Q: What does r²SCAN+rVV10 with HSE06 band edges give for a Cl substitutional on O in Sn2O3 [R-3, no. 148] (remark: further charges may be stable)?
A: The (+1/−1) charge transition level above the VBM is 1.52 eV and the (+1/−1) charge transition level below the CBM is 1.69 eV.

Q: What does r²SCAN+U give for a random mixed crystal of CoPtxSn1−xF6 (x = 0.5) [R-3, no. 148]?
A: The mean magnitude of ms(Co) inside atomic spheres is 2.64 μ_B.

Task: estimate the r²SCAN+rVV10 result for CuPd2F11 [Ibam, no. 72].
Answer: E_exf 9.3 meV/Å², energy of exfoliation 26 meV/atom, IE (monolayer) 9.75 eV, electron affinity EEA of the free-standing monolayer 9.64 eV and M_tot (monolayer) 0.00 μB per formula unit

Task: estimate the r2SCAN result for a complex of a C substitutional on O and a F substitutional on O in monoclinic HfO2 (remark: C_O–F_O(+5) may not be converged).
Answer: metastable (+6/+5) charge transition level above the VBM 0.48 eV